With a dielectric-dependent hybrid + SOC, we obtain for a β-Ga$_2$O$_3$/β-Al$_{0.75}$In$_{0.5}$Ga$_{0.75}$O$_3$ heterostructure (substrate: β-Al$_{0.75}$In$_{0.5}$Ga$_{0.75}$O$_3$(−201)) (remark: this method failed a lab check: barrier for holes) a hole barrier from the first layer into the second of -0.195 eV.